First-principles data

1. orthorhombic Mg₁₄ZnSi (Amm2): r²SCAN DOS(EF) 0.40 per eV per atom
2. hexagonal PtIn₃Ga₃Ge₂ (P6̄2m): r²SCAN DOS(EF) 0.39 per eV per atom
3. monoclinic La₄SbPSe₂ (P2/m): r²SCAN+rVV10 DOS(EF) 0.41 per eV per atom
4. orthorhombic Ta₃W₂Mo (Cmmm): r²SCAN DOS(EF) 0.72 per eV per atom
5. tetragonal Y₂ScAuN (P4/mmm): r²SCAN DOS(EF) 0.44 per eV per atom
6. tetragonal Fe₅Rh₄Ir (P4/mmm): r²SCAN DOS(EF) 0.84 per eV per atom
7. tetragonal La₂CoZnIn (P4/mmm): r²SCAN DOS(EF) 0.66 per eV per atom
8. tetragonal Hf₃Co₂Pd (P4/mmm): r²SCAN DOS(EF) 0.61 per eV per atom
9. hexagonal Ni₅Zn (P6̄2m): r²SCAN DOS(EF) 1.34 per eV per atom
10. tetragonal La₂Pd₄Zn₃Ge (P4̄m2): r²SCAN DOS(EF) 0.49 per eV per atom
11. Ba2MnNbS6 (Fm-3m): r²SCAN DOS(EF) 0.29 per eV per atom
12. monoclinic Cd₂PtPuO₆ (C2/m): r²SCAN+U DOS(EF) 0.23 per eV per atom
13. tetragonal ordered MnRh₂Ga₀.₅Al₀.₅ (P4/mmm): r²SCAN DOS(EF) 0.47 per eV per atom
14. orthorhombic Zr₃Ag₄Zn₂ (Cccm): r²SCAN DOS(EF) 0.33 per eV per atom
15. tetragonal Hf₈Pd₃Cu (P4/mmm): r²SCAN DOS(EF) 0.59 per eV per atom
16. Hf2Zr3In3 (Immm): r²SCAN DOS(EF) 0.70 per eV per atom
17. tetragonal YMg (P4/nmm): r²SCAN DOS(EF) 0.83 per eV per atom
18. orthorhombic Ca₂MnGa₃ (Cmcm): r²SCAN DOS(EF) 0.30 per eV per atom
19. trigonal Y₂Cu₆Ga (P3̄m1): r²SCAN DOS(EF) 0.42 per eV per atom
20. rhombohedral HgSn₄Se₈ (R3̄m): r²SCAN+rVV10 DOS(EF) 0.24 per eV per atom
21. monoclinic Ag₃In₂Ga₂ (C2/m): r²SCAN DOS(EF) 0.30 per eV per atom
22. monoclinic La₄Ni₆Al₂₃ (C2/m): r²SCAN DOS(EF) 0.26 per eV per atom
23. tetragonal ScZr₄P₅ (I4/mmm): r²SCAN DOS(EF) 0.41 per eV per atom
24. tetragonal PaPSe (I4/mmm): r²SCAN DOS(EF) 0.69 per eV per atom
25. rhombohedral AgRhO₃ (R3̄): r²SCAN DOS(EF) 0.57 per eV per atom
26. hexagonal ruthenium trioxide (P6₃22): r²SCAN DOS(EF) 0.33 per eV per atom
27. Ba4PdP (C2/m): r²SCAN+rVV10 DOS(EF) 0.55 per eV per atom
28. tetragonal Ca₄Ag₂O (I4/mmm): r²SCAN DOS(EF) 0.29 per eV per atom
29. La3Ag4Ga2 (C2/m): r²SCAN DOS(EF) 0.83 per eV per atom
30. cubic MgPd₂Au (Fm3̄m): r²SCAN DOS(EF) 0.20 per eV per atom
31. cubic Fe₁₅Ir (Pm3̄m): r²SCAN DOS(EF) 0.73 per eV per atom
32. tetragonal LaRh₂Zn₂B (P4/mmm): r²SCAN DOS(EF) 0.25 per eV per atom